First-principles data

With r²SCAN, we obtain for Ca2PdCu2 (Immm) a single-crystal elastic constant C44 of 20.0 GPa, a single-crystal elastic constant C55 of 11.1 GPa and a single-crystal elastic constant C66 of 44.7 GPa.
With r2SCAN+rVV10 shifted to the HSE06 gap, we obtain for Rb2CuAuBr2Cl4 (I4/mmm, no. 139) a long-wavelength limit of the optical refractive index n∞ of 3.67, an optical dielectric constant of 13.5, a zero-frequency electronic birefringence Δn(0) of 2.097, a 589 nm birefringence of 1.865, an optical absorption edge at 1 μm⁻¹ (direct transitions only) of 0.67 eV and a calculated optical absorption onset relative to Eg of 0.10 eV.
Calculations on MnPtZn4 (P2_1/m, no. 11) with r²SCAN yield a maximum spin moment within an atomic sphere of 3.86 μ_B.
Calculations on MnFe8 (I4/mmm, no. 139) with r²SCAN yield an interband imaginary permittivity ε″ at 3 eV of 17 and an interband imaginary permittivity ε″ at 5 eV of 6.1.
Calculations on CsGa(SeO4)2 (P-3, no. 147) with HSE yield a calculated smallest direct gap of 5.45 eV and a calculated E_gap with SO coupling of 5.30 eV.
Calculations on Cs3PtO2 (Pnnm, no. 58) with r2SCAN+rVV10 yield a maximum spin moment within an atomic sphere of 0.39 μ_B and an energy of the lowest competing magnetic order relative to the lowest altermagnetic order of -1.3 meV per magnetic atom.
Calculations on GaRh5S8 (F-43m, no. 216) with r²SCAN yield an interband imaginary permittivity ε″ at 0.5 eV of 9.1, an interband imaginary permittivity ε″ at 0.75 eV of 10, an interband imaginary permittivity ε″ at 1 eV of 9.6, an interband imaginary permittivity ε″ at 1.25 eV of 16, an interband imaginary permittivity ε″ at 1.5 eV of 17 and an interband imaginary permittivity ε″ at 2 eV of 17.
With r2SCAN+rVV10, we obtain for Th4GeAsS2 (P2/m) a Re εr at 633 nm wavelength of 0.09 and an imaginary part of the dielectric function at 633 nm of 7.2.
Calculations on NiGa2MoO6 (C2/c, no. 15) with r2SCAN+U shifted to the HSE06 gap yield a calculated optical absorption onset relative to Eg of 0.17 eV, an optical absorption edge at 10 μm⁻¹ (direct transitions only) of 3.29 eV, a 589 nm absorption coefficient due to k-conserving transitions of 0.13 per μm and a limiting efficiency of a 0.5-micrometre-thick solar cell based on the direct absorption spectrum of 9.9 %.
Calculations on Cs2AuHCl6 (I4/mmm, no. 139) with r2SCAN+rVV10 shifted to the HSE06 gap yield an ordinary refractive index at 589 nm of 2.12 and a refractive index n in the crystallographic c direction at λ = 589 nm of 1.81.
Calculations on Ca3Mg4Au4 (Immm, no. 71) with r²SCAN yield a volume-specific absorption cross-section σ_abs/V of a small sphere in H₂O (400–700 nm) of 26 μm²/μm³ and a volume-specific absorption cross-section σ_abs/V of a small sphere in H₂O (700–1350 nm) of 3.3 μm²/μm³.
Calculations on Ni3CuZn4 (I4/mmm, no. 139) with r²SCAN yield a closest Ni–Zn contact distance of 2.48 Å and a closest Cu–Zn contact distance of 2.54 Å.
With r²SCAN, we obtain for Cu2Au6Al (P4_2/mnm, no. 136) a calculated bandgap energy of 0.0 eV.
Calculations on Hg3SeS (P2_1/m, no. 11) with r2SCAN+rVV10 yield an enthalpy of formation of -0.1 eV atom⁻¹.
With r2SCAN+rVV10, we obtain for BaAg6Cl12 (R-3, no. 148) a (ρλ)_max (worst transport axis) of 71.4 ×10⁻¹⁶ Ω m².
With r²SCAN, we obtain for NbPdSn (P63/mmc) a number of 5p electrons per tin atom in filled states of 2.8 and a band center ε_5p − EF of occupied Sn states of -3.75 eV.